First-principles data

optB86b-vdW predicts that orthorhombic Hf$_{4}$Ti$_{4}$BiAsSb$_{2}$ (Amm2) (remark: doubtful: it includes the strain energy of another functional's geometry) has an energy relative to the composition-weighted average of Hf$_{2}$Ti$_{2}$BiSb and Hf$_{2}$Ti$_{2}$AsSb in their I4mm forms of 26.04 meV atom⁻¹.